Simulation summary

Within r2SCAN on HSE06 geometries, Li substituting for Zn neighboring a missing Zn atom in zinc oxide ZnO (charge -1, spin 1, about C1 symmetry, nucleus: O with 3 Zn at 2.00 to 2.02 Å, 3.68 Å from the atom with the most spin) (remark: in a test radical the isotropic part was over 25% off the all-electron value) is found to have an a_iso(¹⁷O) of -33.1 MHz and a ¹⁷O anisotropic HFCC A_aniso (A∥ = A_iso + 2A_aniso) of -40.0 MHz.
Within r2SCAN+rVV10//rev-vdW-DF2, atomic I adsorbed on Ru(0001) precovered with 2.9 tmm per nm² (1.02 nm² cell, tmm: trimethylenemethane) (remark: the same calculation in rev-vdW-DF2 missed its lab check on clean surfaces) is found to have an adsorption energy (negative values indicate binding) of -3.43 eV and a shift in adsorption energy vs. the clean surface (positive if weaker) of 0.47 eV.
the loss of one F atom from adsorbed SiF(CH₃)₂ to the Pt(111) surface, leaving Si(CH₃)₂* and F* was studied in r2SCAN+rVV10//rev-vdW-DF2 (remark: not checked against measurements), where its ΔE_rxn (species adsorbed separately) equals 1.42 eV.
Within r2SCAN ΔSCF on r2SCAN+rVV10 geometries, a Cl atom (bonded to Si of the surface) of reacted ZrCl4 (split into Cl3Zr (on Si) and Cl (on Si)) on clean Si(111)-(2×2) adatom–rest-atom surface (coverage 0.65 × 10¹⁴ cm⁻²) (remark: not checked against measurements; the real surface's full reconstruction is left out; other products may be lower) is found to have a Cl 2p3/2 XPS chemical shift referenced to the Cl atom bonded to Zr in the free ZrCl₄ molecule of -2.07 eV, a ΔBE_initial(Cl 2p3/2) vs. Cl bonded to Zr in ZrCl₄(g) of -0.27 eV and a final-state relaxation contribution to the Cl 2p3/2 chemical shift from chlorine bonded to zirconium in the free ZrCl₄ molecule of -1.80 eV.
Sc substituting for Zr neighboring an interstitial H atom in monoclinic ZrO₂ [P2₁/c, #14] (charge +1, spin 1/2, about C1 symmetry, nucleus: Sc with 7 O at 2.11 to 2.27 Å and 1 H at 2.28 Å, part of the defect, 2.27 Å from the atom with the most spin) was studied in HSE06 (remark: a lower, rearranged state exists), where its atomic spin population (Voronoi partitioning) equals -0.010 electrons, its integrated s spin density inside the atomic PAW sphere equals -0.001 electrons, its integrated p spin density inside the atomic PAW sphere equals -0.002 electrons and its d-orbital spin population in the atom's PAW sphere equals -0.010 electrons.
Within optB86b-vdW, a bilayer of SnSSe (Se-Sn-S from the bottom) on SnSe2 in AbC AbC stacking (sites lettered from the bottom, anions in capitals, strained to a common lattice) (remark: not checked against measurements) is found to have an E_VBM − E_vac (top side) of -6.335 eV and a vacuum-aligned CBM (top-side vacuum reference) of -5.735 eV.
An O atom (neighbours In at 2.11 Å (which has 5 O), In at 2.18 Å (5 O), In at 2.27 Å (6 O), In at 2.27 Å (6 O); 2.71 Å from the defect) at an O vacancy (charge 0; the missing O was bonded to 4 In; nearest metals In at 2.0 Å, In at 2.1 Å, In at 2.3 Å, In at 2.8 Å and In at 3.4 Å) in amorphous In2O3 was studied in r2SCAN (remark: not checked against measurements; a learned potential made the glass; the structure isn't a minimum in HSE06; it may ionize in a larger cell; with the core hole its sign may differ), where its initial-state O 1s core-level binding energy shift relative to the O average in the defect-free film equals 0.61 eV and its initial-state oxygen 1s core-electron binding energy minus that of the same atom without the defect equals 0.53 eV.
The band of the O-H stretch of hydrogen-bonded OH bonded to Si (2 modes per cell) at the reacting site before the step O-H* + O-MoOCl3* → (O)2MoOCl2* + HCl (earlier: MoOCl4 binds at O-H and loses Cl as HCl) on amorphous SiO₂ surface carrying 4.1 × 10¹⁴ OH/cm² (A_cell = 1.5 nm²) was studied in PBEsol (remark: such values missed their lab check in r2SCAN+rVV10; one small patch, and a learned potential made the glass), where its intensity-weighted mean harmonic frequency equals 3395 cm⁻¹.
Within TASK on r2SCAN geometries, Zn-site-doped ZnTe (F-43m) with 5.6×10²⁰ Li atoms per cm³ (3.12% of that sublattice) (ordered doping with neutral centers, lattice parameters constrained to undoped r2SCAN+rVV10 values, excluding spin-orbit coupling) (remark: not checked against measurements) is found to have an energy of the L valley above the CBM (undoped) of 0.259 eV and a dopant-induced change in the L-valley offset from the conduction band edge of 0.001 eV.
Within harmonic transition-state theory on optB88-vdW//rev-vdW-DF2, the loss of one H atom from adsorbed CH₃CH₂CHCH₂ to the Rh(100) surface, leaving CH₃CHCHCH₂* and H* (remark: the same calculation in rev-vdW-DF2 missed its lab check on barriers) is found to have a log10 kf(200 °C) in s⁻¹ of 11.0, a log10 kf(300 °C) in s⁻¹ of 11.3, a log10 kf(400 °C) in s⁻¹ of 11.6, a log10 kb (s⁻¹ per site, unit coverages) at 300 °C of 6.4 and a log10 γ at 300 °C, γ = reaction probability per gas-surface collision of 0.0.
Within PBEsol ΔSCF on HSE06 geometries, a Hf atom (bonded to 6 O at 2.10 to 2.20 Å; 2.1 Å from the defect's centre; 3.6 Å into the orthorhombic Hf0.5Zr0.5O2 from the interface) at an O vacancy (charge 0; 4.5 Å into the orthorhombic Hf0.5Zr0.5O2 from the interface) in a stack of orthorhombic Hf0.5Zr0.5O2(100) on amorphous SiO2 (remark: atoms' shifts narrowly missed their lab check; one small model of the interface; the alloy is an ordered stand-in; the frozen core made Hf's shifts 21% too large in test molecules) is found to have a Hf 4f XPS shift relative to the mean line of pristine orthorhombic Hf₀.₅Zr₀.₅O₂ of -0.16 eV, a Hf 4f shift, initial-state part, relative to the mean line inside the defect-free orthorhombic Hf₀.₅Zr₀.₅O₂ of 0.24 eV and a Hf 4f final-state shift relative to the mean line of the defect-free orthorhombic Hf₀.₅Zr₀.₅O₂ interior of -0.40 eV.
The etch reaction 1/2 Ga2O3(s) + 3 HCl(g) + PEt3(g) → GaCl3(PEt3)(g) + 1.5 H2O(g) of bulk Ga2O3 [C2/m] was studied in HSE06-D3(BJ)//r2SCAN+rVV10 (remark: only r2SCAN+rVV10 has a lab check's verdict), where its overall reaction energy per atom removed equals -1.94 eV.